Simulation summary

We ran SCAN on TaZrTi2N4 in Pmm2 and found that its density of states within about 0.2 eV of the Fermi level is 0.419 states/eV per atom.
We ran r²SCAN on In$_{3}$Al$_{2}$Sb$_{2}$As$_{3}$ in R3m (-2% uniaxial strain parallel to [1$\bar{1}$00]) and found that its energy relative to the unstrained cell is 2.721 meV/atom and its uniaxial stress, positive in tension is -1.510 GPa.
When o-hafnium(IV) oxide in Pca2$_{1}$ (-1.5% uniaxial strain parallel to [001]) is calculated with r2SCAN0, the calculated smallest direct gap is 7.480 eV. Measurements on unstrained HfO2 (phase not stated) find a smallest direct gap of 5.9 eV.
When CsCuF$_{5}$ in Immm is calculated with r²SCAN, the volume is 16.2 Å³ per atom.